Relaxed structures from a DFT study of the reaction PH3(g) + Cl* → PH2* + HCl(g) (exchange with a surface group; the molecule's H atom bonds to the surface group's Cl atom, and the rest of the molecule stays on the surface) at a surface In atom on otherwise clean InSb(110)

They can include metastable forms and reference structures, such as a clean host or a free molecule. Learned potentials proposed many of the starting structures, and made any amorphous part.

A slab (ClH13In30Sb30), relaxed in r2SCAN+rVV10 with the first 24 atoms held:
74
Lattice="13.8336 0 0 0 13.0424 0 0 0 27.5" pbc="T T F"
H 0 1.01 6
H 4.611 1.01 6
H 9.222 1.01 6
H 2.306 3.898 6.024
H 6.917 3.898 6.024
H 11.528 3.898 6.024
H 0 7.532 6
H 4.611 7.532 6
H 9.222 7.532 6
H 2.306 10.419 6.024
H 6.917 10.419 6.024
H 11.528 10.419 6.024
In 0 0 7.429
In 4.611 0 7.429
In 9.222 0 7.429
Sb 2.306 4.891 7.429
Sb 6.917 4.891 7.429
Sb 11.528 4.891 7.429
In 0 6.521 7.429
In 4.611 6.521 7.429
In 9.222 6.521 7.429
Sb 2.306 11.412 7.429
Sb 6.917 11.412 7.429
Sb 11.528 11.412 7.429
Sb 9.223 1.541 9.749
In 2.306 3.148 9.66
In 6.913 3.161 9.682
In 11.534 3.161 9.682
In 2.314 9.693 9.693
In 6.917 9.684 9.683
In 11.524 9.685 9.683
Sb 0.001 1.521 9.767
Sb 4.613 1.522 9.768
Sb 9.222 8.048 9.764
Sb 0.005 8.062 9.754
Sb 4.613 8.054 9.757
Sb 2.312 4.767 11.98
Sb 6.919 4.751 12.032
Sb 11.527 4.759 12.03
In 4.627 6.395 12.021
In 9.22 6.399 12.039
In 13.83 6.395 12.011
Sb 6.937 11.286 12.024
Sb 11.514 11.294 12.02
In 0.004 12.91 12.041
In 4.62 12.91 12.043
In 9.223 12.951 12.027
Sb 2.312 11.265 12.062
Sb 4.654 1.521 14.343
Sb 13.825 1.536 14.331
Sb 9.203 1.565 14.319
In 2.329 3.109 14.277
Sb 4.639 8.033 14.292
Sb 9.211 8.056 14.332
Sb 13.825 8.117 14.262
In 11.52 3.19 14.411
In 6.9 9.723 14.407
In 11.498 9.734 14.403
In 6.911 3.251 14.454
In 2.362 9.697 14.46
In 13.619 6.034 16.08
In 0.026 12.416 16.109
In 4.625 12.402 16.138
In 9.208 12.446 16.095
In 9.205 5.926 16.15
Sb 2.374 4.953 16.443
In 4.924 6.392 16.556
Sb 6.937 11.026 16.935
Sb 11.524 11.071 16.907
Sb 6.95 4.503 16.991
Sb 11.493 4.503 16.959
Sb 2.313 11.032 16.965
H 2.171 3.873 17.745
Cl 4.655 7.903 18.402

A slab (ClH16In30PSb30), relaxed in r2SCAN+rVV10 with the first 24 atoms held:
78
Lattice="13.8336 0 0 0 13.0424 0 0 0 27.5" pbc="T T F"
H 0 1.01 6
H 4.611 1.01 6
H 9.222 1.01 6
H 2.306 3.898 6.024
H 6.917 3.898 6.024
H 11.528 3.898 6.024
H 0 7.532 6
H 4.611 7.532 6
H 9.222 7.532 6
H 2.306 10.419 6.024
H 6.917 10.419 6.024
H 11.528 10.419 6.024
In 0 0 7.429
In 4.611 0 7.429
In 9.222 0 7.429
Sb 2.306 4.891 7.429
Sb 6.917 4.891 7.429
Sb 11.528 4.891 7.429
In 0 6.521 7.429
In 4.611 6.521 7.429
In 9.222 6.521 7.429
Sb 2.306 11.412 7.429
Sb 6.917 11.412 7.429
Sb 11.528 11.412 7.429
Sb 9.224 1.542 9.75
In 2.304 3.15 9.663
In 6.911 3.16 9.682
In 11.535 3.164 9.689
In 2.31 9.689 9.691
In 6.921 9.683 9.682
In 11.522 9.685 9.683
Sb 0 1.52 9.769
Sb 4.61 1.522 9.766
Sb 9.223 8.046 9.762
Sb 0.001 8.06 9.755
Sb 4.613 8.055 9.759
Sb 2.312 4.77 11.985
Sb 6.917 4.753 12.026
Sb 11.529 4.761 12.04
In 4.626 6.4 12.025
In 9.219 6.396 12.034
In 13.829 6.398 12.017
Sb 6.934 11.289 12.022
Sb 11.514 11.289 12.024
In 4.611 12.903 12.035
In 9.226 12.95 12.025
In 13.832 12.913 12.047
Sb 2.303 11.262 12.059
Sb 4.652 1.516 14.331
Sb 13.81 1.55 14.335
Sb 9.212 1.584 14.304
In 2.328 3.107 14.28
Sb 4.64 8.03 14.309
Sb 9.199 8.026 14.323
Sb 13.814 8.116 14.274
In 6.908 3.247 14.441
In 11.516 3.227 14.447
In 6.915 9.713 14.395
In 11.47 9.718 14.402
In 2.354 9.69 14.456
In 13.603 6.043 16.108
In 0.031 12.42 16.099
In 4.611 12.403 16.125
In 9.217 12.468 16.073
Sb 2.364 4.962 16.448
In 9.18 6.077 16.358
In 4.938 6.353 16.55
Sb 6.945 11.055 16.91
Sb 11.521 11.084 16.897
Sb 6.949 4.459 16.969
Sb 11.472 4.528 16.989
Sb 2.309 11.029 16.965
H 2.184 3.882 17.754
Cl 4.821 7.874 18.433
P 8.848 7.709 18.531
H 9.525 8.935 18.698
H 7.512 8.109 18.754
H 9.133 7.113 19.778

A slab (ClH16In30PSb30), relaxed in r2SCAN+rVV10 with the first 24 atoms held:
78
Lattice="13.8336 0 0 0 13.0424 0 0 0 27.5" pbc="T T F"
H 0 1.01 6
H 4.611 1.01 6
H 9.222 1.01 6
H 2.306 3.898 6.024
H 6.917 3.898 6.024
H 11.528 3.898 6.024
H 0 7.532 6
H 4.611 7.532 6
H 9.222 7.532 6
H 2.306 10.419 6.024
H 6.917 10.419 6.024
H 11.528 10.419 6.024
In 0 0 7.429
In 4.611 0 7.429
In 9.222 0 7.429
Sb 2.306 4.891 7.429
Sb 6.917 4.891 7.429
Sb 11.528 4.891 7.429
In 0 6.521 7.429
In 4.611 6.521 7.429
In 9.222 6.521 7.429
Sb 2.306 11.412 7.429
Sb 6.917 11.412 7.429
Sb 11.528 11.412 7.429
In 2.304 3.15 9.663
In 6.91 3.161 9.682
In 11.534 3.164 9.689
In 2.309 9.69 9.691
In 6.921 9.684 9.683
In 11.521 9.685 9.683
Sb -0.001 1.52 9.768
Sb 4.609 1.521 9.766
Sb 9.223 1.542 9.751
Sb 9.222 8.046 9.762
Sb 0 8.061 9.755
Sb 4.612 8.056 9.758
Sb 2.311 4.771 11.983
Sb 6.916 4.755 12.026
Sb 11.528 4.762 12.039
In 4.625 6.401 12.025
In 9.218 6.397 12.035
In 13.829 6.399 12.016
Sb 6.933 11.288 12.024
Sb 11.514 11.288 12.025
In 4.61 12.901 12.034
In 9.225 12.949 12.026
In 13.832 12.913 12.046
Sb 2.302 11.261 12.06
Sb 4.651 1.517 14.328
Sb 9.211 1.584 14.305
Sb 13.81 1.551 14.333
In 2.327 3.109 14.278
Sb 4.639 8.03 14.309
Sb 9.2 8.028 14.324
Sb 13.814 8.114 14.275
In 6.908 3.247 14.44
In 11.515 3.227 14.444
In 6.914 9.712 14.398
In 11.472 9.718 14.403
In 2.354 9.69 14.458
In 13.599 6.04 16.11
In 0.03 12.423 16.099
In 4.609 12.407 16.124
In 9.219 12.467 16.073
Sb 2.362 4.96 16.448
In 9.178 6.075 16.354
In 4.935 6.35 16.549
Sb 6.944 11.059 16.91
Sb 11.523 11.085 16.897
Sb 6.947 4.458 16.969
Sb 11.469 4.525 16.987
Sb 2.308 11.033 16.965
H 2.187 3.874 17.751
Cl 4.825 7.871 18.431
P 8.855 7.694 18.537
H 7.543 8.177 18.727
H 9.605 8.869 18.762
H 9.054 7.05 19.777

A slab (ClH16In30PSb30), relaxed in r2SCAN+rVV10 with the first 24 atoms held:
78
Lattice="13.8336 0 0 0 13.0424 0 0 0 27.5" pbc="T T F"
H 0 1.01 6
H 4.611 1.01 6
H 9.222 1.01 6
H 2.306 3.898 6.024
H 6.917 3.898 6.024
H 11.528 3.898 6.024
H 0 7.532 6
H 4.611 7.532 6
H 9.222 7.532 6
H 2.306 10.419 6.024
H 6.917 10.419 6.024
H 11.528 10.419 6.024
In 0 0 7.429
In 4.611 0 7.429
In 9.222 0 7.429
Sb 2.306 4.891 7.429
Sb 6.917 4.891 7.429
Sb 11.528 4.891 7.429
In 0 6.521 7.429
In 4.611 6.521 7.429
In 9.222 6.521 7.429
Sb 2.306 11.412 7.429
Sb 6.917 11.412 7.429
Sb 11.528 11.412 7.429
In 2.307 3.146 9.659
In 6.909 3.16 9.682
In 11.531 3.159 9.682
In 2.31 9.693 9.695
In 6.917 9.687 9.687
In 11.522 9.689 9.686
Sb 0 1.521 9.767
Sb 4.611 1.518 9.767
Sb 9.22 1.54 9.753
Sb -0.001 8.063 9.753
Sb 4.612 8.055 9.758
Sb 9.221 8.05 9.762
Sb 2.313 4.769 11.978
Sb 6.916 4.754 12.029
Sb 11.524 4.757 12.032
In 4.625 6.402 12.026
In 9.218 6.398 12.033
In 13.828 6.392 12.006
Sb 6.935 11.283 12.032
Sb 11.511 11.297 12.023
In 0.001 12.913 12.044
In 4.618 12.903 12.036
In 9.217 12.952 12.034
Sb 2.306 11.266 12.063
Sb 4.648 1.499 14.329
Sb 13.824 1.537 14.338
Sb 9.194 1.565 14.331
In 2.338 3.104 14.271
Sb 4.629 8.047 14.299
Sb 9.201 8.06 14.32
Sb 13.828 8.121 14.253
In 6.889 3.238 14.441
In 11.516 3.182 14.41
In 6.896 9.733 14.427
In 11.496 9.728 14.4
In 2.353 9.719 14.476
In 9.213 5.934 16.135
In 13.599 6.045 16.071
In 0.019 12.41 16.115
In 9.2 12.436 16.1
In 4.615 12.527 16.304
Sb 2.358 4.963 16.43
In 4.91 6.405 16.56
Sb 6.93 11.028 16.942
Sb 11.518 11.064 16.905
Sb 6.947 4.524 16.968
Sb 11.487 4.501 16.959
Sb 2.303 11.037 16.975
H 2.159 3.894 17.747
Cl 4.64 7.87 18.444
P 4.724 1.14 18.513
H 5.885 1.914 18.724
H 3.76 2.147 18.737
H 4.656 0.495 19.766

A slab (ClH16In30PSb30), relaxed in r2SCAN+rVV10 with the first 24 atoms held:
78
Lattice="13.8336 0 0 0 13.0424 0 0 0 27.5" pbc="T T F"
H 0 1.01 6
H 4.611 1.01 6
H 9.222 1.01 6
H 2.306 3.898 6.024
H 6.917 3.898 6.024
H 11.528 3.898 6.024
H 0 7.532 6
H 4.611 7.532 6
H 9.222 7.532 6
H 2.306 10.419 6.024
H 6.917 10.419 6.024
H 11.528 10.419 6.024
In 0 0 7.429
In 4.611 0 7.429
In 9.222 0 7.429
Sb 2.306 4.891 7.429
Sb 6.917 4.891 7.429
Sb 11.528 4.891 7.429
In 0 6.521 7.429
In 4.611 6.521 7.429
In 9.222 6.521 7.429
Sb 2.306 11.412 7.429
Sb 6.917 11.412 7.429
Sb 11.528 11.412 7.429
In 2.307 3.149 9.659
In 6.915 3.166 9.688
In 11.529 3.165 9.688
In 2.307 9.688 9.69
In 6.917 9.682 9.682
In 11.522 9.682 9.681
Sb 4.615 1.524 9.765
Sb 9.222 1.539 9.754
Sb 13.831 1.526 9.762
Sb 9.22 8.047 9.764
Sb 0 8.055 9.757
Sb 4.611 8.052 9.761
Sb 2.312 4.765 11.977
Sb 6.918 4.753 12.042
Sb 11.519 4.761 12.04
In 4.625 6.398 12.031
In 9.216 6.405 12.044
In 13.826 6.388 12.015
Sb 2.307 11.278 12.047
Sb 6.938 11.28 12.027
Sb 11.506 11.287 12.02
In 4.627 12.905 12.032
In 13.822 12.907 12.028
In 9.218 12.953 12.035
In 2.312 3.075 14.249
Sb 4.651 1.514 14.334
Sb 13.789 1.541 14.311
Sb 9.207 1.573 14.327
Sb 4.627 8.041 14.306
Sb 0.001 8.091 14.26
Sb 9.216 8.058 14.341
In 11.51 3.23 14.446
In 2.339 9.701 14.432
In 6.901 9.713 14.408
In 11.521 9.718 14.398
In 6.907 3.247 14.467
In 0.001 12.429 16.088
In 4.628 12.401 16.127
In 9.195 12.445 16.09
In 9.207 5.931 16.169
In 13.647 6.21 16.312
Sb 2.349 4.905 16.399
In 4.853 6.355 16.546
Sb 6.93 11.022 16.941
Sb 2.295 11.058 16.934
Sb 11.516 11.072 16.9
Sb 6.935 4.527 16.997
Sb 11.51 4.54 16.974
H 2.241 3.868 17.748
Cl 4.436 7.815 18.442
P 0.405 7.71 18.516
H 1.754 8.115 18.631
H 13.562 8.908 18.827
H 0.25 7.03 19.741

A slab (ClH16In30PSb30), relaxed in r2SCAN+rVV10 with the first 24 atoms held:
78
Lattice="13.8336 0 0 0 13.0424 0 0 0 27.5" pbc="T T F"
H 0 1.01 6
H 4.611 1.01 6
H 9.222 1.01 6
H 2.306 3.898 6.024
H 6.917 3.898 6.024
H 11.528 3.898 6.024
H 0 7.532 6
H 4.611 7.532 6
H 9.222 7.532 6
H 2.306 10.419 6.024
H 6.917 10.419 6.024
H 11.528 10.419 6.024
In 0 0 7.429
In 4.611 0 7.429
In 9.222 0 7.429
Sb 2.306 4.891 7.429
Sb 6.917 4.891 7.429
Sb 11.528 4.891 7.429
In 0 6.521 7.429
In 4.611 6.521 7.429
In 9.222 6.521 7.429
Sb 2.306 11.412 7.429
Sb 6.917 11.412 7.429
Sb 11.528 11.412 7.429
Sb 9.226 1.543 9.748
In 2.305 3.15 9.663
In 6.913 3.16 9.682
In 11.537 3.165 9.689
In 2.312 9.689 9.691
In 6.921 9.68 9.681
In 11.523 9.684 9.683
Sb 0.002 1.521 9.769
Sb 4.612 1.522 9.766
Sb 9.223 8.045 9.762
Sb 0.004 8.059 9.757
Sb 4.612 8.052 9.761
Sb 2.313 4.767 11.988
Sb 6.92 4.753 12.026
Sb 11.534 4.764 12.038
In 0 6.401 12.021
In 4.628 6.398 12.03
In 9.223 6.395 12.034
Sb 6.937 11.286 12.02
Sb 11.515 11.291 12.024
In 0.002 12.913 12.046
In 4.616 12.902 12.034
In 9.226 12.949 12.023
Sb 2.308 11.26 12.06
Sb 4.66 1.513 14.33
Sb 9.221 1.583 14.302
Sb 13.814 1.552 14.332
In 2.335 3.102 14.282
Sb 4.643 8.029 14.314
Sb 9.205 8.026 14.321
Sb 13.819 8.119 14.279
In 6.915 3.243 14.44
In 11.521 3.232 14.447
In 6.918 9.711 14.393
In 11.474 9.721 14.402
In 2.36 9.692 14.46
In 13.612 6.041 16.106
In 0.042 12.428 16.102
In 4.621 12.402 16.128
In 9.214 12.473 16.077
In 9.184 6.08 16.361
Sb 2.37 4.955 16.451
In 4.948 6.346 16.55
Sb 6.95 11.046 16.912
Sb 11.527 11.098 16.892
Sb 6.96 4.451 16.971
Sb 11.478 4.531 16.99
Sb 2.318 11.031 16.968
H 2.179 3.872 17.754
Cl 4.83 7.865 18.436
P 8.845 7.711 18.532
H 9.504 8.95 18.687
H 7.505 8.091 18.767
H 9.154 7.126 19.779

A slab (ClH16In30PSb30), relaxed in r2SCAN+rVV10 with the first 24 atoms held:
78
Lattice="13.8336 0 0 0 13.0424 0 0 0 27.5" pbc="T T F"
H 0 1.01 6
H 4.611 1.01 6
H 9.222 1.01 6
H 2.306 3.898 6.024
H 6.917 3.898 6.024
H 11.528 3.898 6.024
H 0 7.532 6
H 4.611 7.532 6
H 9.222 7.532 6
H 2.306 10.419 6.024
H 6.917 10.419 6.024
H 11.528 10.419 6.024
In 0 0 7.429
In 4.611 0 7.429
In 9.222 0 7.429
Sb 2.306 4.891 7.429
Sb 6.917 4.891 7.429
Sb 11.528 4.891 7.429
In 0 6.521 7.429
In 4.611 6.521 7.429
In 9.222 6.521 7.429
Sb 2.306 11.412 7.429
Sb 6.917 11.412 7.429
Sb 11.528 11.412 7.429
In 2.304 3.15 9.663
In 6.91 3.161 9.682
In 11.534 3.164 9.688
In 2.309 9.69 9.691
In 6.921 9.685 9.683
In 11.521 9.685 9.683
Sb -0.001 1.52 9.768
Sb 4.609 1.521 9.767
Sb 9.223 1.542 9.75
Sb 9.222 8.046 9.763
Sb 0 8.061 9.754
Sb 4.612 8.055 9.759
Sb 2.311 4.769 11.984
Sb 6.916 4.754 12.026
Sb 11.527 4.761 12.04
In 4.625 6.399 12.025
In 9.218 6.397 12.035
In 13.829 6.398 12.015
Sb 6.933 11.29 12.024
Sb 11.513 11.289 12.025
In 4.61 12.903 12.036
In 13.831 12.914 12.047
In 9.226 12.95 12.027
Sb 2.302 11.262 12.059
Sb 4.651 1.516 14.331
Sb 13.809 1.55 14.336
Sb 9.211 1.584 14.307
In 2.326 3.107 14.28
Sb 4.638 8.031 14.307
Sb 9.2 8.028 14.324
Sb 13.814 8.115 14.272
In 6.907 3.246 14.441
In 11.514 3.228 14.448
In 6.914 9.712 14.396
In 11.472 9.718 14.401
In 2.353 9.69 14.455
In 13.601 6.043 16.108
In 0.031 12.419 16.099
In 4.609 12.402 16.125
In 9.219 12.465 16.074
Sb 2.362 4.962 16.448
In 9.178 6.077 16.356
In 4.935 6.353 16.548
Sb 6.944 11.056 16.91
Sb 11.523 11.082 16.897
Sb 6.946 4.461 16.969
Sb 11.47 4.53 16.989
Sb 2.309 11.027 16.965
H 2.186 3.881 17.754
Cl 4.828 7.872 18.432
P 8.853 7.69 18.545
H 7.548 8.198 18.724
H 9.622 8.85 18.785
H 9.027 7.036 19.784

A slab (H15In30PSb30), relaxed in r2SCAN+rVV10 with the first 24 atoms held:
76
Lattice="13.8336 0 0 0 13.0424 0 0 0 27.5" pbc="T T F"
H 0 1.01 6
H 4.611 1.01 6
H 9.222 1.01 6
H 2.306 3.898 6.024
H 6.917 3.898 6.024
H 11.528 3.898 6.024
H 0 7.532 6
H 4.611 7.532 6
H 9.222 7.532 6
H 2.306 10.419 6.024
H 6.917 10.419 6.024
H 11.528 10.419 6.024
In 0 0 7.429
In 4.611 0 7.429
In 9.222 0 7.429
Sb 2.306 4.891 7.429
Sb 6.917 4.891 7.429
Sb 11.528 4.891 7.429
In 0 6.521 7.429
In 4.611 6.521 7.429
In 9.222 6.521 7.429
Sb 2.306 11.412 7.429
Sb 6.917 11.412 7.429
Sb 11.528 11.412 7.429
In 2.306 3.145 9.657
In 6.909 3.161 9.686
In 11.534 3.16 9.684
In 2.307 9.689 9.69
In 6.93 9.689 9.686
In 11.513 9.689 9.684
Sb 0.001 1.518 9.768
Sb 4.611 1.517 9.769
Sb 9.221 1.541 9.754
Sb 9.222 8.043 9.764
Sb 4.617 8.062 9.755
Sb 13.827 8.064 9.755
Sb 2.303 4.782 11.968
Sb 6.928 4.755 12.034
Sb 11.515 4.752 12.032
In 4.63 6.393 12.012
In 9.222 6.411 12.049
In 13.81 6.394 12.01
Sb 6.938 11.282 12.034
Sb 11.507 11.288 12.027
In 4.624 12.909 12.048
In 13.828 12.905 12.042
In 9.22 12.955 12.036
Sb 2.309 11.266 12.055
In 2.304 3.087 14.234
Sb 13.785 1.544 14.322
Sb 4.663 1.557 14.324
Sb 9.219 1.554 14.346
Sb 4.654 8.109 14.271
Sb 13.786 8.106 14.273
Sb 9.224 7.941 14.385
In 7.017 9.703 14.41
In 11.426 9.706 14.397
In 11.5 3.245 14.453
In 6.951 3.26 14.464
In 2.302 9.701 14.455
In 13.499 6.047 16.119
In 4.951 6.059 16.122
In 4.62 12.425 16.083
In 9.207 12.426 16.128
In 13.815 12.416 16.089
Sb 2.31 4.973 16.399
In 9.241 6.305 16.73
Sb 6.903 11.035 16.928
Sb 11.516 11.037 16.916
Sb 2.303 11.073 16.934
Sb 7.019 4.502 17.016
Sb 11.439 4.474 17.003
H 2.307 3.88 17.706
P 9.244 8.024 18.622
H 10.622 7.82 18.91
H 8.83 7.067 19.593

A slab (H15In30PSb30), relaxed in r2SCAN+rVV10 with the first 24 atoms held:
76
Lattice="13.8336 0 0 0 13.0424 0 0 0 27.5" pbc="T T F"
H 0 1.01 6
H 4.611 1.01 6
H 9.222 1.01 6
H 2.306 3.898 6.024
H 6.917 3.898 6.024
H 11.528 3.898 6.024
H 0 7.532 6
H 4.611 7.532 6
H 9.222 7.532 6
H 2.306 10.419 6.024
H 6.917 10.419 6.024
H 11.528 10.419 6.024
In 0 0 7.429
In 4.611 0 7.429
In 9.222 0 7.429
Sb 2.306 4.891 7.429
Sb 6.917 4.891 7.429
Sb 11.528 4.891 7.429
In 0 6.521 7.429
In 4.611 6.521 7.429
In 9.222 6.521 7.429
Sb 2.306 11.412 7.429
Sb 6.917 11.412 7.429
Sb 11.528 11.412 7.429
In 2.307 3.148 9.661
In 6.914 3.162 9.684
In 11.531 3.16 9.681
In 2.298 9.69 9.69
In 6.922 9.687 9.685
In 11.53 9.684 9.682
Sb 0 1.523 9.767
Sb 4.613 1.522 9.766
Sb 9.223 1.538 9.753
Sb 0 8.051 9.761
Sb 4.61 8.061 9.754
Sb 9.224 8.05 9.763
Sb 2.301 4.768 11.98
Sb 6.924 4.76 12.033
Sb 11.528 4.752 12.027
In 4.618 6.394 12.013
In 9.231 6.402 12.039
In 13.82 6.397 12.029
Sb 6.931 11.296 12.022
Sb 11.515 11.283 12.025
In 4.607 12.914 12.043
In 9.228 12.947 12.031
In 13.828 12.913 12.042
Sb 2.302 11.268 12.054
Sb 4.619 1.549 14.331
Sb 9.257 1.566 14.321
In 2.275 3.123 14.287
Sb 13.811 7.989 14.331
Sb 4.618 8.119 14.261
Sb 9.241 8.056 14.333
Sb 13.795 1.515 14.353
In 6.934 3.185 14.411
In 2.233 9.685 14.439
In 6.949 9.729 14.399
In 11.568 9.701 14.395
In 11.547 3.261 14.455
In 9.253 5.918 16.145
In 4.824 6.03 16.075
In 0.003 12.388 16.141
In 4.605 12.414 16.088
In 9.238 12.436 16.083
Sb 2.22 4.983 16.448
In 13.536 6.489 16.723
Sb 2.323 11.028 16.948
Sb 11.514 11.022 16.921
Sb 6.927 11.064 16.906
Sb 6.956 4.506 16.953
Sb 11.525 4.526 16.979
H 2.441 3.906 17.753
P 13.816 8.139 18.649
H 12.65 7.664 19.311
H 0.833 7.259 19.379

A slab (H15In30PSb30), relaxed in r2SCAN+rVV10 with the first 24 atoms held:
76
Lattice="13.8336 0 0 0 13.0424 0 0 0 27.5" pbc="T T F"
H 0 1.01 6
H 4.611 1.01 6
H 9.222 1.01 6
H 2.306 3.898 6.024
H 6.917 3.898 6.024
H 11.528 3.898 6.024
H 0 7.532 6
H 4.611 7.532 6
H 9.222 7.532 6
H 2.306 10.419 6.024
H 6.917 10.419 6.024
H 11.528 10.419 6.024
In 0 0 7.429
In 4.611 0 7.429
In 9.222 0 7.429
Sb 2.306 4.891 7.429
Sb 6.917 4.891 7.429
Sb 11.528 4.891 7.429
In 0 6.521 7.429
In 4.611 6.521 7.429
In 9.222 6.521 7.429
Sb 2.306 11.412 7.429
Sb 6.917 11.412 7.429
Sb 11.528 11.412 7.429
In 2.307 3.15 9.661
In 6.914 3.162 9.685
In 11.532 3.162 9.682
In 2.296 9.688 9.688
In 6.924 9.685 9.682
In 11.531 9.682 9.681
Sb 0 1.524 9.766
Sb 4.613 1.522 9.766
Sb 9.224 1.538 9.754
Sb 0 8.046 9.768
Sb 9.224 8.05 9.762
Sb 4.61 8.063 9.753
Sb 2.301 4.772 11.978
Sb 6.921 4.764 12.032
Sb 11.526 4.761 12.025
In 4.616 6.4 12.014
In 9.228 6.407 12.041
Sb 6.937 11.289 12.021
Sb 11.516 11.276 12.027
In 4.613 12.902 12.033
In 9.231 12.945 12.031
In 13.825 12.908 12.035
In 13.821 6.404 12.051
Sb 2.301 11.265 12.051
Sb 4.631 1.534 14.318
Sb 13.794 1.531 14.328
Sb 9.258 1.573 14.314
In 2.293 3.106 14.268
Sb 4.616 8.117 14.269
Sb 9.241 8.056 14.339
In 6.935 3.188 14.408
In 11.546 3.271 14.449
Sb 13.811 7.994 14.363
In 2.236 9.691 14.443
In 6.948 9.726 14.401
In 11.564 9.707 14.409
In 9.254 5.916 16.149
In 4.82 6.017 16.072
In 4.609 12.416 16.094
In 13.818 12.42 16.121
In 9.234 12.45 16.081
Sb 2.228 4.945 16.431
In 13.554 6.463 16.739
Sb 11.511 11.044 16.926
Sb 2.303 11.06 16.936
Sb 6.93 11.067 16.907
Sb 6.957 4.501 16.953
Sb 11.523 4.519 16.98
H 2.464 3.865 17.731
H 1.443 8.022 18.578
P 0.037 7.95 18.776
H 0.146 6.826 19.645

A slab (H15In30PSb30), relaxed in r2SCAN+rVV10 with the first 24 atoms held:
76
Lattice="13.8336 0 0 0 13.0424 0 0 0 27.5" pbc="T T F"
H 0 1.01 6
H 4.611 1.01 6
H 9.222 1.01 6
H 2.306 3.898 6.024
H 6.917 3.898 6.024
H 11.528 3.898 6.024
H 0 7.532 6
H 4.611 7.532 6
H 9.222 7.532 6
H 2.306 10.419 6.024
H 6.917 10.419 6.024
H 11.528 10.419 6.024
In 0 0 7.429
In 4.611 0 7.429
In 9.222 0 7.429
Sb 2.306 4.891 7.429
Sb 6.917 4.891 7.429
Sb 11.528 4.891 7.429
In 0 6.521 7.429
In 4.611 6.521 7.429
In 9.222 6.521 7.429
Sb 2.306 11.412 7.429
Sb 6.917 11.412 7.429
Sb 11.528 11.412 7.429
In 2.306 3.15 9.66
In 6.914 3.162 9.685
In 11.532 3.163 9.683
In 2.295 9.687 9.688
In 6.923 9.685 9.682
In 11.531 9.681 9.681
Sb -0.001 1.524 9.765
Sb 4.612 1.522 9.766
Sb 9.224 1.538 9.753
Sb -0.001 8.046 9.77
Sb 9.224 8.049 9.763
Sb 4.61 8.064 9.752
Sb 2.301 4.773 11.975
Sb 6.919 4.765 12.031
Sb 11.526 4.76 12.027
In 4.616 6.402 12.013
In 9.227 6.407 12.043
Sb 6.936 11.288 12.022
Sb 11.516 11.274 12.027
In 4.613 12.903 12.034
In 9.231 12.942 12.028
In 13.824 12.906 12.033
In 13.819 6.403 12.053
Sb 2.301 11.265 12.05
Sb 4.627 1.534 14.32
Sb 13.795 1.529 14.325
Sb 9.254 1.579 14.305
In 2.29 3.109 14.264
Sb 4.617 8.114 14.272
Sb 9.241 8.055 14.342
In 6.929 3.19 14.407
Sb 13.814 7.994 14.367
In 2.239 9.69 14.44
In 6.947 9.725 14.403
In 11.564 9.704 14.409
In 11.548 3.269 14.451
In 4.816 6.014 16.078
In 4.602 12.415 16.095
In 13.826 12.418 16.118
In 9.212 12.463 16.075
In 9.259 5.912 16.152
Sb 2.227 4.94 16.43
In 13.556 6.473 16.749
Sb 2.303 11.049 16.941
Sb 6.923 11.065 16.911
Sb 11.497 11.068 16.911
Sb 6.959 4.501 16.953
Sb 11.53 4.518 16.981
H 2.468 3.854 17.723
H 13.447 9.021 18.262
P 0.214 7.86 18.824
H 12.831 7.46 19.447

A slab (H15In30PSb30), relaxed in r2SCAN+rVV10 with the first 24 atoms held:
76
Lattice="13.8336 0 0 0 13.0424 0 0 0 27.5" pbc="T T F"
H 0 1.01 6
H 4.611 1.01 6
H 9.222 1.01 6
H 2.306 3.898 6.024
H 6.917 3.898 6.024
H 11.528 3.898 6.024
H 0 7.532 6
H 4.611 7.532 6
H 9.222 7.532 6
H 2.306 10.419 6.024
H 6.917 10.419 6.024
H 11.528 10.419 6.024
In 0 0 7.429
In 4.611 0 7.429
In 9.222 0 7.429
Sb 2.306 4.891 7.429
Sb 6.917 4.891 7.429
Sb 11.528 4.891 7.429
In 0 6.521 7.429
In 4.611 6.521 7.429
In 9.222 6.521 7.429
Sb 2.306 11.412 7.429
Sb 6.917 11.412 7.429
Sb 11.528 11.412 7.429
Sb 9.233 1.548 9.74
In 6.907 3.148 9.659
In 2.297 3.158 9.677
In 11.548 3.165 9.697
In 2.298 9.685 9.686
In 6.921 9.686 9.682
In 11.536 9.684 9.679
Sb 0.005 1.506 9.787
Sb 4.598 1.521 9.759
Sb -0.001 8.05 9.755
Sb 4.609 8.062 9.764
Sb 9.23 8.058 9.761
Sb 2.3 4.792 11.996
Sb 6.924 4.795 11.95
In 4.614 6.414 12.042
In 9.238 6.422 12.042
In 13.815 6.411 12.03
Sb 6.934 11.314 12.001
Sb 11.549 11.251 12.045
In 4.569 12.875 12.002
In 9.276 12.912 11.978
Sb 11.525 4.763 12.055
Sb 2.281 11.226 12.074
In 0.004 12.94 12.106
Sb 4.589 1.545 14.239
Sb 9.265 1.557 14.233
In 6.924 3.138 14.221
Sb 4.679 8.041 14.345
Sb 13.802 8.087 14.315
Sb 13.805 1.626 14.387
In 2.323 3.22 14.352
Sb 9.172 7.981 14.375
In 6.951 9.743 14.368
In 11.446 9.68 14.434
In 11.485 3.3 14.513
In 2.337 9.664 14.487
In 0.004 12.445 16.098
In 4.601 12.475 16.05
In 9.236 12.493 16.053
In 13.612 6.036 16.196
Sb 2.454 5.081 16.549
In 8.991 6.096 16.505
In 5.26 6.258 16.454
Sb 6.977 4.092 16.811
Sb 2.321 11.09 16.941
Sb 6.921 11.135 16.856
Sb 11.513 11.09 16.908
Sb 11.393 4.612 17.065
H 2.275 3.917 17.788
P 7.145 7.378 18.048
H 7.208 8.6 18.768
H 7.059 6.499 19.152
